Formula & System & Theory & Remark & Result \\
\hline
CaF$_{2}$(111) slab & ligand transfer F* + BCl3 → Cl* + BFCl2, which hands Cl to a top Ca atom (originally bonded to 7 F), 1.52 nm² cell & transition-state theory on HSE06-D3(BJ)//r2SCAN+rVV10 & r2SCAN+rVV10 missed its lab check on barriers; a lower path may exist; the products lie above the transition state; the saddle may be that of another motion & log10 of the surface reaction rate constant in s⁻¹ at 150 °C, from the adsorbed state 8.9; log10 of the surface reaction rate constant in s⁻¹ at 250 °C, from the adsorbed state 9.6; log10 of the surface reaction rate constant in s⁻¹ at 350 °C, from the adsorbed state 10.1 \\
otherwise H-covered Si(110) & reaction AsH3(g) → AsH2* + H* (dissociative adsorption; AsH2 goes to the Si atom and H to the Ge atom) at two bonded surface atoms (bare Si and bare Ge), 1.25 nm² cell & transition-state theory on HSE06-D3(BJ)//r2SCAN+rVV10 with a ωB97M-V cluster correction & r2SCAN+rVV10 missed its lab check on barriers & log10 of the surface reaction rate constant in s⁻¹, starting from the adsorbed state, at 800 °C 9.1; log10 of the surface reaction rate constant in s⁻¹, starting from the adsorbed state, at 1000 °C 9.7 \\
adsorbate-free InP(001) in the 2×4 mixed-dimer structure & reaction Ga(C2H5)3(g) → Ga(C2H5)2* + C2H5* (dissociative adsorption; Ga(C2H5)2 goes to the P atom and C2H5 to the In atom) at the two atoms of one dimer (bare In and bare P), 2.77 nm² cell & transition-state theory on rev-vdW-DF2//r2SCAN+rVV10 & r2SCAN+rVV10 missed its lab check on barriers; a lower path may exist & log10 of the surface reaction rate constant in s⁻¹, starting from the adsorbed state, at 400 °C 9.4; log10 of the surface reaction rate constant in s⁻¹, starting from the adsorbed state, at 550 °C 10.1; log10 of the surface reaction rate constant in s⁻¹, starting from the adsorbed state, at 700 °C 10.5 \\
stepped 4H-SiC(000$\bar{1}$) surface with bilayer steps, H-terminated except at the reaction site & reaction CH3* → CH2* + H* (decomposition of an adsorbed fragment; the group's H moves to a surface Si atom that is two bonds from its site) at two neighbouring atoms of a step's edge (Si-CH3 and bare Si), 2.62 nm² cell & transition-state theory on HSE06-D3(BJ)//r2SCAN+rVV10 & r2SCAN+rVV10 missed its lab check on barriers & log10(k/s⁻¹) at 1100 °C 8.2; log10(k/s⁻¹) at 1350 °C 9.0; log10(k/s⁻¹) at 1600 °C 9.5 \\
H-covered Si(111) & reaction SiHCl3(g) + H* → SiHCl2* + HCl(g) (exchange with a surface group; the two bonds swap partners) at a surface Si atom, 1.15 nm² cell & transition-state theory on HSE06-D3(BJ)//r2SCAN+rVV10 & not checked against measurements & base-10 logarithm of the forward reaction rate constant (s⁻¹) from the adsorbed complex at 800 °C 2.6; base-10 logarithm of the forward reaction rate constant (s⁻¹) from the adsorbed complex at 1000 °C 4.1 \\
surface-fluorinated wurtzite ZnO(10$\bar{1}$0), θ(F) = 11.9 nm⁻² & ligand transfer F* + In(CH3)3 → CH3* + InF(CH3)2, which hands CH3 to a top Zn atom (originally bonded to 4 F and 1 O), 1.34 nm² cell & transition-state theory on HSE06-D3(BJ)//r2SCAN+rVV10 & r2SCAN+rVV10 missed its lab check on barriers; a higher saddle may lie on the way; the barrier may be largely the molecule's release from another site; the products lie above the transition state; the surface is metastable, as it has a lower form & log10 of the surface reaction rate constant in s⁻¹ at 150 °C, from the adsorbed state 9.6; log10 of the surface reaction rate constant in s⁻¹ at 250 °C, from the adsorbed state 10.3; log10 of the surface reaction rate constant in s⁻¹ at 350 °C, from the adsorbed state 10.7 \\
OH-terminated SiO$_{2}$(101) (α-cristobalite, single silanols, 4.9 OH nm⁻²) & etch step (*O)2(*S)SiF + HF(g) + HF(g) → (*O)2SiF2 + *SH + HF(g) (HF breaking the Si-S back bond, with a second HF as the proton's relay; S in place of one of the site's O neighbours), 1.63 nm² cell & transition-state theory on HSE06-D3(BJ)//r2SCAN+rVV10 with a ωB97M-V cluster correction & r2SCAN+rVV10 missed its lab check on barriers & log10 k (k in s⁻¹, reaction from the adsorbed state, 25 °C) -12.8; log10 k (k in s⁻¹, reaction from the adsorbed state, 250 °C) -2.5; log10 k (k in s⁻¹, reaction from the adsorbed state, 600 °C) 3.1 \\
Nb(110) whose terrace holds 0.8 Br atoms per nm² & etch step *NbBr + *Br → NbBr2(g) (the Nb is an adatom, and takes Br from the terrace), 1.23 nm² cell & transition-state theory on r2SCAN+rVV10 & not checked against measurements; the products lie above the transition state & log10(k/s⁻¹) for barrier crossing at 25 °C 5.8; log10(k/s⁻¹) for barrier crossing at 250 °C 8.8; log10(k/s⁻¹) for barrier crossing at 600 °C 10.4 \\
Mo(110) whose terrace holds 0.9 F atoms per nm² & etch step *MoO2F + *F → MoO2F2(g) (the Mo is an adatom, and takes F from the terrace), 1.12 nm² cell & transition-state theory on rev-vdW-DF2//r2SCAN+rVV10 & not checked against measurements; the products lie above the transition state & log10(k/s⁻¹) for barrier crossing at 25 °C 0.6; log10(k/s⁻¹) for barrier crossing at 250 °C 5.7; log10(k/s⁻¹) for barrier crossing at 600 °C 8.4 \\
W(110) with 3.5 F per nm² on its terrace & etch step *WOF3 + *F → WOF4(g) (the W is an adatom, and takes F from the terrace), 1.13 nm² cell & transition-state theory on RPBE//r2SCAN+rVV10 & not checked against measurements; a higher saddle may lie on the way; the products lie above the transition state & log10(k/s⁻¹) for barrier crossing at 25 °C -4.9; log10(k/s⁻¹) for barrier crossing at 250 °C 2.5; log10(k/s⁻¹) for barrier crossing at 600 °C 6.5 \\
Rh(111) whose terrace holds 1.0 O atoms per nm² & etch step *Rh + *O → RhO(g) (the Rh is an adatom, and takes O from the terrace), 0.99 nm² cell & transition-state theory on r2SCAN+rVV10 & not checked against measurements; its electronic state is in doubt; r2SCAN+rVV10's magnetism here may be an artefact; the products lie above the transition state & log10(k/s⁻¹) for barrier crossing at 25 °C 7.1; log10(k/s⁻¹) for barrier crossing at 250 °C 9.6; log10(k/s⁻¹) for barrier crossing at 600 °C 10.9 \\
clean Si(001)-2×1, with one Sb atom just under the site & reaction GeH4(g) → GeH3* + H* (dissociative adsorption) at the two atoms of one dimer (bare Si and bare Si), 2.36 nm² cell & transition-state theory on rev-vdW-DF2//r2SCAN+rVV10 & r2SCAN+rVV10 missed its lab check on barriers; a barrierless path may exist & log10 of the surface reaction rate constant in s⁻¹, starting from the adsorbed state, at 800 °C 10.3 \\